Calculated properties

We ran PBE0-D3(BJ) on gaseous Ti(OMe)4 and found that its interatomic distance between the central titanium atom and the oxygen atom of the ligand is 1.792 Å, its IAO atomic charge at the Ti centre is 1.51 e and its QTAIM atomic charge q(Ti) at the central atom is 2.32 e. When the third transition state in the aqueous cleavage of the Ti-O bond of Ti(OH)3-OTi(OH)3 (a cluster model of TiO2) by HF with H3O⁺ (3 further explicit waters, etchant at 1 mol/L, its parts already together, a path on which the metal first binds the new group; at this point: Ti-O breaks) is calculated with B3LYP-D4/C-PCM, the titanium–oxygen separation along the bond to the leaving group is 3.271 Å and the abs(ν$_{imag}$) is 52 cm^-1. When the transition state in the aqueous cleavage of the Ti-O bond of Ti(OH)3-OTi(OH)3 (a cluster model of TiO2) by acid hydrolysis with H3O⁺ (3 further explicit waters, etchant at 1 mol/L, hydrolysis; at this point: Ti-O breaks) is calculated with B3LYP-D4/C-PCM, the titanium–oxygen separation along the bond to the leaving group is 2.957 Å and the abs(ν$_{imag}$) is 84 cm^-1. We ran B3LYP-D4/C-PCM on the first transition structure for scission of the Ti-O bond of Ti(OH)$_{2}$F-OTi(OH)$_{3}$, a molecular model of TiO$_{2}$, by the F⁻ ion in water (3 further explicit waters, etchant at 1 mol/L, a path on which the metal first binds the new group; at this point: Ti-F forms) and found that its titanium–oxygen separation along the bond to the leaving group is 1.813 Å, its abs(ν$_{imag}$) is 146 cm^-1, its forming Ti–F bond distance is 2.723 Å and its forming bond–leaving group bond angle is 82 degrees.